DFT results

1. TaNbO5 [Pm], -1% biaxial strain in the (010) plane: PBE (remark: doubtful) hole mass (harmonic mean over directions) 2.172 m_e
2. B2 N1 P1 [P-6m2], under an applied pressure of 1 GPa: PBE+D3(BJ) hole mass (harmonic mean over directions) 0.100 m_e
3. ordered W0.25Mo0.75S2 [P-6m2]: GLLB-SC hole mass (harmonic mean over directions) 0.729 m_e
4. Sc3InAlN5 [R3m], +2% biaxial strain in the (0001) plane: r2SCAN hole mass (harmonic mean over directions) 0.619 m_e, energy relative to the unstrained cell 13.19 meV/atom, mean in-plane stress, positive in tension 9.424 GPa
5. Al5 As2 P2 Sb1 [R3m]: PBE+D3(BJ) hole mass (harmonic mean over directions) 0.298 m_e
6. Li1 Nb2 O6 Rb1 [R3]: r2SCAN hole mass (harmonic mean over directions) 3.157 m_e
7. LS2 [Ccc2]: GLLB-SC (remark: doubtful) hole mass (harmonic mean over directions) 3.737 m_e
8. Ag4 Cs1 I6 Rb1 [Amm2], under uniaxial strain of +1.2% in the [010] direction: PBEsol hole mass (harmonic mean over directions) 0.722 m_e, energy relative to the unstrained cell 0.175 meV/atom, uniaxial stress, positive in tension 0.127 GPa
9. SnGeO3 [C2/m], +1.5% biaxial strain in the (001) plane, other dimensions held: r²SCAN+rVV10 hole mass (harmonic mean over directions) 0.439 m_e, energy relative to the unstrained cell 3.830 meV/atom, mean in-plane stress, positive in tension 3.343 GPa
10. magnesium monoxide [P42/mnm]: GLLB-SC hole mass (harmonic mean over directions) 2.541 m_e
11. aragonite calcium carbonate: GLLB-SC (remark: doubtful) hole mass (harmonic mean over directions) 1.731 m_e
12. Al1 In1 O4 Zn1 [Imma], shear strain of +1.12% between the [100] and [001] directions: PBE (remark: doubtful) hole mass (harmonic mean over directions) 1.576 m_e
13. Al1 B5 N6 [Amm2], under an applied pressure of 4.5 GPa: GFN1-xTB (tight binding) (remark: doubtful) hole mass (harmonic mean over directions) 1.797 m_e
14. ordered Hf0.25Ti0.75O2 [C2/m]: PBE hole mass (harmonic mean over directions) 3.044 m_e
15. ZrSi4C5 [P3m1]: GFN1-xTB (tight binding) hole mass (harmonic mean over directions) 1.244 m_e
16. Mg2Cd2Te3Se [C2], -1% biaxial strain in the (001) plane: PW91 hole mass (harmonic mean over directions) 0.301 m_e
17. BaSnO3 [R32]: PBE (remark: doubtful) hole mass (harmonic mean over directions) 2.581 m_e
18. Ge1 O8 Si2 Sn1 [P2/m], +1.5% biaxial strain parallel to (001): LDA hole mass (harmonic mean over directions) 1.359 m_e
19. KZnCO3F [P-6m2], on the lattice of KCdCO3F: LDA (remark: doubtful) hole mass (harmonic mean over directions) 2.426 m_e
20. α-NaAlO2 [R-3m]: r2SCAN (remark: doubtful) hole mass (harmonic mean over directions) 2.272 m_e
21. delafossite CuYO2 [R-3m], +4.5% shear strain between [0001] and [1-100]: PBEsol (remark: doubtful) hole mass (harmonic mean over directions) 1.616 m_e
22. C2 Hf1 Si1 [P63mc]: LDA hole mass (harmonic mean over directions) 1.098 m_e
23. Cd1 Mg1 Se3 Zn1 [P3m1]: WC hole mass (harmonic mean over directions) 0.275 m_e
24. Zn4HgS5 [I-4m2]: PBE hole mass (harmonic mean over directions) 0.336 m_e